Computed values

Compound, Case, Method, Remark, Result
dissociation of adsorbed CH3CNCH3 into CH3NCCH2* and H* on Al-terminated Ni2Al3(10-11), -, harmonic transition-state theory on rev-vdW-DF2, this method missed its lab check on barriers, "log10 of the forward rate constant in s⁻¹ at 200 °C 2.2; log10 of the forward rate constant in s⁻¹ at 300 °C 4.1; log10 of the forward rate constant in s⁻¹ at 400 °C 5.5; lg(k_rev/s⁻¹) at 300 °C, site-normalised, unit coverages 1.5"
dissociation of [Ga(C3H4N2)2(H2O)4]³⁺ into [Ga(C3H4N2)2(OH)(H2O)3]²⁺ and H⁺ in water, "ligand, in any protonation state: imidazole", r2SCAN-D4/SMD//B3LYP-D4 with no outer waters and a literature proton hydration energy, the same calculation in ωB97M-V/SMD missed its lab check; the method's mean absolute error on like measurements is 4.0 log units, −log₁₀ Ka (T = 25 °C) -2.3
surface reaction AlH(CH3)2(a) → AlH(CH3)(a) + CH3(a) on Al-terminated Al3Ta(110) with Br preadsorbed at 7.2 atoms nm⁻², supercell area of 1.4 nm², RPBE//rev-vdW-DF2, "the surface itself rearranges; the layer rearranges into a lower form than its reference; the layer has a lower arrangement that the search missed; counts from the reactant's rearranged layer; the top may be too high, as its layer is in a higher form than the reactant's; may include a further rebuilding of the surface", forward activation barrier from the adsorbed reactant 1.04 eV
gas-phase ion-pair formation e⁻ + AlCl2(NMe2) → AlCl2⁻ + NMe2⁺ (rearranged) + e⁻, -, CCSD(T)//ωB97X-D3(BJ), not checked against measurements, thermochemical reaction threshold ΔE(0 K) 7.46 eV